Simulation summary

Q: What does ωB97X-D3(BJ) give for the bimolecular gas-phase exchange MoOF4 + Al(CH3)2Cl → MoOClF3 + Al(CH3)2F?
A: The new Mo–Cl bond length in the first product is 2.26 Å, the Mayer's bond order for the new molybdenum-chlorine bond in the first-listed product is 1.08, the Hirshfeld partial charge on the Mo atom of the first product is 1.05 e, the Al-F distance (new bond, second product) is 1.67 Å, the Mayer's bond order for the new aluminum-fluorine bond in the second-listed product is 1.06 and the Hirshfeld charge on Al in the second product is 0.65 e.

Q: What does r2SCAN+rVV10//rev-vdW-DF2 give for the reaction Ru(CH3)Cp(CO)2(g) + 6 HCOOH(g) → Ru(s) + 14 CO(g) + 10 H2(g) (remark: this method missed its lab check, putting depositions too far uphill)?
A: The ΔE_rxn (electronic) is 17.67 eV, the reaction free energy at 200 °C with each gas at 1 bar is 3.79 eV, the reaction free energy at 300 °C with each gas at 1 bar is 1.45 eV and the reaction free energy at 400 °C with each gas at 1 bar is -0.89 eV.

Task: estimate the DFT-HSE06 result for W on In's site in zinc-blende InAs (F-43m) (remark: a further charge may be stable; this method missed its lab check).
Answer: highest stable charge q 1 e and lowest stable net charge 0.00 e

Task: estimate the r2SCAN on r2SCAN+rVV10 geometries result for the reaction Si-O + H2 → Si-H + H-O of one molecule with one Si-O bond in amorphous SiO2 (OH/Si = 1/6, modeled as Si36O75H6) (a single typical 1.61 Å bond between the attacked Si (bound to 4 O) and the leaving O (bound to 2 Si, bond angle 157°)) (remark: the same calculation in r2SCAN+rVV10 missed its lab check on reaction energies; the glass is a bond-switching model).
Answer: Δ_rE relative to the infinitely separated molecule and glass, negative if exoergic 1.36 eV

Task: estimate the DFT-r2SCAN result for interstitial N neighboring Bi at a substitutional site in Si (charge state 0, Cs symmetry).
Answer: mean bond length d_N–Si from the defect N to its 3 nearest Si atoms (64-atom host supercell, 1×1×1 k-mesh) 1.733 Å and total magnetic moment (spin contribution) 0 μ_B

Task: estimate the PBEsol on HSE06 geometries result for interstitial H in m-HfO2 (charge 0, spin 1/2, about C1 symmetry, nucleus: O with 3 Hf at 2.04 to 2.14 Å and 1 H at 2.20 Å, 2.2 Å from the atom with the most spin) (remark: this charge is never the stable one; the sign means little, as η is near 1).
Answer: electric quadrupole interaction constant eQV_zz/h of O-17 -0.46 MHz

Task: estimate the r2SCAN+rVV10//rev-vdW-DF2 result for SiCl(CH3)3(ads) → SiCl(CH3)2(ads) + CH3(ads) on Co(0001) (remark: not checked against measurements).
Answer: ΔE_r (each adsorbed species calculated separately) -0.58 eV

Q: What does DFT-r2SCAN give for the Ru-Ru pair (Ru on Al's site) in Al (Fm-3m) (108-site supercell, 4.03 Å apart, on lattice sites 3.99 Å apart, sharing 4 host neighbours)?
A: The relaxation volume difference ΔΩ_rel (pair minus sum of isolated defects) is 1.9 Å^3, the maximum host-atom displacement is 0.09 Å, the q_Bader(Ru) is -3.38 e, the shortest Ru-Al interatomic distance is 2.73 Å and the displacement of Ru from the ideal lattice site is 0.02 Å.

Q: What does a collision-limit estimate on ωB97M-V//PBE0-D3(BJ) give for the gas-phase reaction WOCl4(OH2) → WOCl4 + H2O (remark: not checked against measurements)?
A: The upper limit of log10 k∞ (k∞ in s⁻¹) at 200 °C is 9.9, the upper limit of log10 k∞ (k∞ in s⁻¹) at 300 °C is 11.0 and the upper limit of log10 k∞ (k∞ in s⁻¹) at 400 °C is 11.8.

Task: estimate the DFT-r2SCAN result for Cd on In's site next to O on P's site in zinc-blende InP (F-43m) (charge 0, C3v symmetry, local vibrational mode: the 2nd highest of 2, in a phonon gap) (remark: the structure may be metastable in r2SCAN).
Answer: fractional contribution of the defect's oxygen atom to the kinetic energy of the mode 0.78, proportion of the vibrational mode's kinetic energy carried by an In neighbour 2.21 Å away from the O of the defect (greatest share of 3 such neighbours) 0.05, proportion of the vibrational mode's kinetic energy carried by an In neighbour 2.21 Å away from the O of the defect (2nd greatest share of 3 such neighbours) 0.05, proportion of the vibrational mode's kinetic energy carried by an In neighbour 2.21 Å away from the O of the defect (3rd greatest share of 3 such neighbours) 0.05 and tilt of the defect O atom's oscillation direction away from ⟨111⟩ 0 deg

Task: estimate the ωB97M-V/SMD//B3LYP-D4 result for the first transition state in the aqueous cleavage of the Si-N bond of Si(OSi(OH)3)(OH)2-NHSiH3 (a cluster model of nitride with silica on it) by F⁻ (3 further explicit waters, etchant at 1 mol/L, associative path; at this point: Si-F forms).
Answer: Wiberg bond index of the Si–N bond to the leaving group 0.76, intrinsic atomic orbital (IAO) charge on the Si center 1.87 e, q_IAO(leaving N) -1.19 e and WBI(Si–F, forming) 0.21

Q: What does ωB97M-V//ωB97X-D3(BJ) give for gaseous GeMeBr (name: bromo(methyl)germanium) (remark: not checked against measurements)?
A: The VIE is 9.00 eV, the adiabatic IE is 8.66 eV, the E(neutral) − E(anion) with both at the neutral equilibrium geometry is 0.89 eV, the adiabatic electron affinity is 1.09 eV and the vertical detachment energy of the anion is 1.23 eV.

Q: What does binary-encounter-Bethe (BEB) theory on Hartree-Fock orbitals with an ωB97M-V threshold give for gaseous NiCpH (name: (cyclopentadienyl)hydridonickel) (remark: not checked against measurements; its ionization threshold is unsure; Hartree-Fock's electronic state may differ from DFT's)?
A: The Maxwellian electron-impact ionization rate coefficient at T_e = 2 eV is 5.7e-16 m³/s, the Maxwellian electron-impact ionization rate coefficient at T_e = 3 eV is 3.7e-15 m³/s, the Maxwellian electron-impact ionization rate coefficient at T_e = 5 eV is 2e-14 m³/s and the Maxwellian electron-impact ionization rate coefficient at T_e = 10 eV is 9.6e-14 m³/s.

Q: What does a mean-field microkinetic model on rev-vdW-DF2 (worse than guessing on published processes) give for the thermal Ir ALD process (precursor: 1-ethylcyclopentadienyl-1,3-cyclohexadieneiridium(I), reactants: O2 then NH3, substrate: Ir(111)) (doses: 10 Pa for 2 s then 100 Pa for 10 s then 100 Pa for 10 s, with 5 s purges, chd: 1,3-cyclohexadiene) (remark: this model missed its lab check; the model has no sink for the precursor's carbon, so any that stays limits growth; no sign that the precursor is stable; rests on which adsorbates are assumed to crowd each other; the precursor may go on decomposing, so the real window may end far lower; the film may be impure; near this end, the outcome rests on a by-product's vapour pressure, which is very unsure; near this end, etching may be this functional's error)?
A: The ALD window upper limit (scan range 50–400 °C) is 350 °C.

Task: estimate the DFT-r2SCAN result for C at the O position neighboring As at the Si position in α-quartz SiO2 (P3221, #154) (charge state -1) (remark: such values missed their lab check; the frozen core may make Si's shifts 10 to 20% too large).
Answer: Si 2p E_B(defective) − E_B(pristine) in the initial-state picture for an atom 2.3 Å from the defect centre -1.85 eV, Si 2p E_B(defective) − E_B(pristine) in the initial-state picture for an atom 3.3 Å from the defect centre -0.90 eV, Si 2p E_B(defective) − E_B(pristine) in the initial-state picture for an atom 3.4 Å from the defect centre -1.29 eV and Si 2p E_B(defective) − E_B(pristine) in the initial-state picture for an atom 3.6 Å from the defect centre -1.23 eV

Task: estimate the r2SCAN-D4//PBE0-D3(BJ) result for the gas-phase reaction TaI2 → TaI + I (remark: a ground state's spin is unsure; spin-orbit coupling is treated only roughly).
Answer: bond-breaking enthalpy at 298 K 390.4 kJ/mol

Q: What does r2SCAN+rVV10 give for polar orthorhombic (Pca21) HfO2 with Sn on 12.5% of the cation sites (stress-free, one quasi-random Hf28Sn4O64 cell, single domain, axis 1 the long one and 3 along the polarization as counted from fluorite) (remark: not checked against measurements)?
A: The piezoelectric coefficient d33 is -3.2 pm/V, the piezoelectric coefficient d31 is -6.6 pm/V, the piezoelectric coefficient d32 is -1.1 pm/V, the piezoelectric coefficient d15 is -4.5 pm/V, the piezoelectric coefficient d24 is 4.4 pm/V and the effective piezoelectric coefficient d33,f of a clamped film along c is -4.93 pm/V.

Task: estimate the DFT-r2SCAN result for an O atom (bonded to 3 In and 1 Ga; 2.88 Å from the defect) at an O vacancy holding one H (charge -1; as H on metal; the missing O was bonded to 3 Ga; nearest metals Ga at 1.9 Å, Ga at 2.4 Å, Ga at 2.5 Å, Ga at 2.7 Å and Zn at 3.4 Å) in a-InGaZnO4 obtained at a quenching rate of 3 K ps⁻¹ (remark: such values missed their lab check; a learned potential made the glass; it may ionize in a larger cell; metals trap two of the electrons, and in HSE06 such forms are almost never as stable as charge +1).
Answer: ¹⁷O quadrupolar coupling constant C_Q 2.26 MHz and asymmetry parameter of the nuclear quadrupole interaction 0.40

Q: What does scalar-relativistic r2SCAN give for an isolated K⁰–Zr⁰ atom pair (state: lowest found, ratio: interaction energy / unscreened nuclear repulsion energy) (remark: not checked against measurements; r2SCAN's free Zr atom has a configuration that isn't the lowest in CCSD(T))?
A: The screening function of the repulsive pair potential at 1 Å is 0.0122, the screening function of the repulsive pair potential at 1.1 Å is 0.00902, the screening function of the repulsive pair potential at 1.2 Å is 0.00671, the screening function of the repulsive pair potential at 1.3 Å is 0.00501, the screening function of the repulsive pair potential at 1.4 Å is 0.00373 and the screening function of the repulsive pair potential at 1.5 Å is 0.00275.

Q: What does HISS give for interstitial oxygen near the interface between HfO2 and Si(001) (3.5 Å into the Si from interface 1, the upper (001) face of Si against HfO2, bonded to 2 Si at charge 0) (remark: one site in one model; shallow levels aren't counted)?
A: The single stable charge state over the full range of E_F in the Si gap is 0.00 e.

Q: What does ωB97M-V//ωB97X-D3(BJ) give for the ionizing collision of an electron with a free HfClBr3 molecule producing HfBr3 + Cl⁺ + 2e (remark: not checked against measurements)?
A: The thermochemical reaction threshold ΔE(0 K) is 18.19 eV.

Task: estimate the ωB97M-V/SMD//B3LYP-D4 result for the second transition state in the aqueous cleavage of the Si-O bond of Si(NH2)3-OSiH3 (a cluster model of silicon oxynitride) by HF2⁻ (3 further explicit waters, etchant at 1 mol/L, associative path; at this point: 2 H transfers).
Answer: Wiberg bond index of the Si–O bond to the leaving group 0.54, intrinsic atomic orbital (IAO) charge on the Si center 1.80 e and q_IAO(leaving O) -1.05 e

Q: What does ωB97X-D3(BJ) give for gaseous HfOBr⁻ (singlet, anion of: bromooxohafnium)?
A: The hafnium–oxygen distance is 1.765 Å, the hafnium–bromine distance is 2.602 Å and the bromine–hafnium–oxygen angle is 118 deg.

Task: estimate the TASK result for an O vacancy near the interface of monoclinic ZrO2(001) on amorphous SiO2 (0.6 Å into the amorphous SiO2 from interface 1, at a site bonded to 1 Si + 1 Zr) (remark: one site in one model; the same calculation in HSE06 missed its lab check).
Answer: thermodynamic transition level ε(+2/0) referenced to the valence band maximum of monoclinic ZrO2 3.72 eV and thermodynamic transition level ε(0/-1) referenced to the valence band maximum of monoclinic ZrO2 4.73 eV

Q: What does transition-state theory on ωB97M-V//r2SCAN+rVV10 give for the reaction SiH2Cl2(g) → SiH2Cl* + Cl* (dissociative adsorption; SiH2Cl goes to the Ge atom and Cl to the Si atom) at the two atoms of one dimer (bare Si and bare Ge) on otherwise H-covered Si0.75Ge0.25(001)-2×1, strained to the lattice of Si (−1.0%) (2.36 nm² cell) (remark: r2SCAN+rVV10 missed its lab check on barriers; a barrierless path may exist; one random arrangement of the alloy)?
A: The log10 r (r in s⁻¹ per free site), from the gas phase at 1 Torr and 400 °C is 2.9, the log10 r (r in s⁻¹ per free site), from the gas phase at 1 Torr and 600 °C is 2.6, the log10 r (r in s⁻¹ per free site), from the gas phase at 1 Torr and 800 °C is 2.4, the log10 r (r in s⁻¹ per free site), from the gas phase at 1 Torr and 1000 °C is 2.3, the lg(k/s⁻¹), adsorbed state → TS, at 400 °C is 10.1 and the lg(k/s⁻¹), adsorbed state → TS, at 600 °C is 10.4.

Task: estimate the DFT-r2SCAN result for a Ga atom (bonded to 5 O; 3.19 Å from the defect) at interstitial H (charge -1; as H on metal; nearest metals Ga at 1.6 Å, Ga at 2.8 Å, Ga at 2.9 Å, Ga at 3.0 Å and Ga at 3.2 Å) in Ga2O3 with an amorphous structure (remark: such values missed their lab check; a learned potential made the glass; usually not the lowest form at this charge).
Answer: NQCC C_Q for Ga-71 -11.3 MHz and asymmetry parameter of the nuclear quadrupole interaction 0.13

Q: What does optB88-vdW//rev-vdW-DF2 give for CHC* → C2* + H* on the Si-terminated TaSi2(10-12) surface (remark: not checked against measurements)?
A: The ΔE_r (each adsorbed species calculated separately) is 0.81 eV.

Q: What does harmonic transition-state theory on rev-vdW-DF2 give for CH2C(C)O(ads) → CHC(C)O(ads) + H(ads) on the Rh(211) surface (remark: this method missed its lab check on barriers)?
A: The log10 of the rate constant of the forward reaction in s⁻¹ at 200 °C is 6.7, the log10 of the rate constant of the forward reaction in s⁻¹ at 300 °C is 8.0, the log10 of the rate constant of the forward reaction in s⁻¹ at 400 °C is 8.9 and the log10 of the backward rate constant in site⁻¹ s⁻¹ at 300 °C and unit coverages is 7.1.

Q: What does DFT-HSE06 give for Y-substituted m-phase Hf0.5Zr0.5O2 (P21/c) with an Y cation fraction of 6.25% and a compensating O-vacancy fraction of 1.56% (stress-free, Hf15Zr15Y2O63 SQS supercell, one configuration) (remark: not checked against measurements)?
A: The computed band gap E_g (counting any defect levels) is 5.32 eV.

Q: What does rev-vdW-DF2 give for SiCl3F* → SiCl3* + F* on the Si-terminated Mo3Si(110) surface (remark: DFT didn't follow the whole path)?
A: The length of the breaking F-Si bond in the transition state is 1.64 Å, the modulus of the imaginary harmonic frequency of the transition structure on a rigid slab is 84 cm^-1, the net Bader charge of the adsorbate at the transition state is -0.31 e and the zero-point vibrational energy correction to the forward reaction barrier is -0.03 eV.

Task: estimate the PBEsol ΔSCF on r2SCAN geometries result for C on Al's site next to interstitial O in α-Al2O3 (R-3c) (charge -1, atom: O with 1 C at 1.17 Å, part of the defect) (remark: such values missed their lab check).
Answer: O 1s core-level shift relative to the perfect crystal -0.15 eV

Q: What does r2SCAN+rVV10 give for the reaction Sr-O + H2O → Sr-OH + H-O of one molecule with one Sr-O bond in amorphous-phase SrTiO3 (at one 2.41 Å bond picked for a low product, with the attacked Sr bonded to 7 O, and the leaving O to 1 Ti and 3 Sr at angles of 98°, 112° and 116° to the bond, with the molecule beside it, before it reacts) (remark: a learned potential made the glass; other bonds change too)?
A: The distance between the attacked Sr and the leaving O is 2.47 Å, the Sr–O distance (attacked atom to the molecule's O) is 2.45 Å, the O(molecule)–H(transferred) distance is 1.09 Å and the distance between the leaving-group oxygen and the transferring hydrogen is 2.55 Å.